Fm-3m strontium chloride (111) on P-3m1 magnesium chloride (0001) by r2SCAN+rVV10 with HSE06 band edges → valence band lineup (film measured from the substrate) 0.681 eV, conduction band lineup (film measured from the substrate) 0.327 eV
P6₃/mmc rhodium monotelluride (10-10)/Pmc2₁ AlGaN₂(100) [wurtzite (11-20)] by r2SCAN+rVV10 → minimum interfacial distance 2.13 Å, interfacial dipole shift 0.239 eV
F-43m GaSb(100) on Fd-3m Ge(100) by r2SCAN+rVV10 → interface separation energy 1.30 J/m², minimum interfacial distance 2.43 Å, interfacial dipole shift -0.235 eV
SrSnO3/BiInO3 on LaInO3(001) by a dielectric-dependent hybrid + spin-orbit coupling (remark: this method failed a lab check: barrier for electrons) → conduction band lineup (second layer measured from the first layer) 0.692 eV
Fm-3m sodium bromide (110) on R-3m RbYS₂(10-14), coincidence cell 2 by r2SCAN+rVV10 with HSE06 band edges → valence band lineup (film measured from the substrate) -1.82 eV, conduction band lineup (film measured from the substrate) 0.301 eV
R-3m PtCoO₂(0001)/I4/mcm pentatungsten trisilicide (110) by r2SCAN+rVV10 → interface separation energy 6.65 J/m², minimum interfacial distance 2.45 Å, work function difference (film minus the substrate) 0.673 eV
Fm-3m rhodium(111)/Fm-3m zirconium nitride (100) by r2SCAN+rVV10 → interface separation energy 3.47 J/m², minimum interfacial distance 2.29 Å, work function difference (film minus the substrate) 3.07 eV
Im-3m Cs(110) on Fd-3m LiZn(110), fit 3 by r2SCAN+rVV10 → interface separation energy 0.638 J/m², minimum interfacial distance 3.34 Å, work function difference (film minus the substrate) -1.69 eV